DFT results

orthorhombic MnCrSb$_2$O$_8$ (space group Cmmm), (010) surface plane, thickness t = 9.9 Å | HSE12s (remark: not the ground state) | calculated E$_{gap}$ 3.02 eV